DFT results

## CdS4Se2Zn5 (space group P3m1, #156), sheared by +2.25% between the [0001] and [11-20] axes
PBEsol results
computed band gap E_g: 1.33 eV

## ordered Mg0.5Cd0.5Te (space group P-4m2, #115)
AM05 results
computed band gap E_g: 1.39 eV

## Ca2Co3FeP2Si2 (space group C2, #5), (001) plane strained biaxially by +1.2%
PBEsol results
computed band gap E_g: 0.00 eV

## GaB2N2P (space group I-4m2), +2.4% biaxial strain in the (001) plane
HSE06@PBE results
computed band gap E_g: 1.83 eV

## InMgRh2 (space group Fm-3m, #225)
HSE06 results
computed band gap E_g: 0.00 eV

## GePtZr (space group P63mc, #186)
r²SCAN+rVV10 results
computed band gap E_g: 0.00 eV

## BaGe2Si2 (space group P-3m1, #164)
HISS+SOC results
computed band gap E_g: 0.00 eV

## RhBiS (space group P213)
TASK results
computed band gap E_g: 0.65 eV

## CuP2Si (space group I-42d, #122), lattice fixed to that of CuGeP2
r2SCAN results
computed band gap E_g: 0.00 eV

## Mg2O4Zr (space group Pbam, #55)
LDA results
computed band gap E_g: 3.70 eV

## ordered Sn0.5Ge0.25Si0.25 (space group Pmm2, #25), P = 1 GPa
PBEsol results
computed band gap E_g: 0.00 eV

## MgS6Se2Zn7 (space group P3m1, #156), lattice fixed to that of CdZn7S6Se2
LDA results
computed band gap E_g: 1.31 eV

## CuHgLiS4Si (space group I-4, #82)
HISS results
computed band gap E_g: 2.79 eV

## HfRu2Ge (space group P4/mmm), on the lattice of TiRu2Ge
MS2 results
computed band gap E_g: 0.00 eV

## ordered Sc2In0.5Al0.5 (space group P-6m2, #187), sheared by +4.5% between the [0001] and [1-100] axes
HSE06 results
computed band gap E_g: 0.00 eV

## GaHfInN4Zn (space group Pm, #6)
optB88-vdW results
computed band gap E_g: 0.39 eV

## K2S2Te (space group Cmc21, #36), lattice fixed to that of Rb2TeS2
MS2 results
computed band gap E_g: 1.47 eV

## GaI5Rb4 (space group I4, #79)
SCAN results
computed band gap E_g: 3.62 eV

## HgSeTe2Zn2 (space group Cm, #8)
PBEsol results
computed band gap E_g: 0.22 eV

## Ruddlesden–Popper O7Sr3Ti2 (space group I4/mmm, #139), sheared by +1.5% between the [100] and [001] axes
HSE06 results
computed band gap E_g: 3.43 eV
experiment: unstrained O7Sr3Ti2 (layered perovskite, I4/mmm): band gap 3.2 eV

## MgSe (space group R3m, #160), uniaxial strain ε = +1.6% along [1-100]
WC results
computed band gap E_g: 2.50 eV
experiment: unstrained MgSe (zincblende, F-43m): band gap 4.0 eV

## As2KMg2Na (space group P4mm, #99)
LDA results
computed band gap E_g: 1.01 eV

## ordered Zr2In0.5Al0.5 (space group P-6m2, #187)
PBEsol results
computed band gap E_g: 0.00 eV

## AlAsC2Hf4 (space group P-6m2, #187)
PBEsol results
computed band gap E_g: 0.00 eV

## InAl3P4 (space group I4/mmm)
AM05 results
computed band gap E_g: 0.00 eV

## Br3LiSn (space group P21/m, #11), sheared by +1.12% between the [100] and [010] axes
HSE06 results
computed band gap E_g: 3.28 eV

## SnO2 (space group P3221)
HSE06 results
computed band gap E_g: 3.34 eV
experiment: SnO2 (tetragonal, P42/mnm): band gap 3.54 eV (300 K)

## B3N2P (space group Imm2), +3.6% biaxial strain in the (100) plane
AM05 results
remark: doubtful: the gap is so narrow that the bands may be crossed or inverted
computed band gap E_g: 0.09 eV

## BeS (space group P42/mnm, #136)
r²SCAN0 results
computed band gap E_g: 5.26 eV
experiment: BeS (F-43m): band gap 5.5 eV

## Cs2Pb2Se4Sr (space group C2/m, #12), (001) plane strained biaxially by -1%
HSE06 results
computed band gap E_g: 1.69 eV

## Pb3Rh5 (space group Cmmm, #65)
PBEsol+DMFT results
computed band gap E_g: 0.00 eV

## AlAsIn2P2 (space group I-4m2, #119), P = 2 GPa
SG4 results
computed band gap E_g: 1.06 eV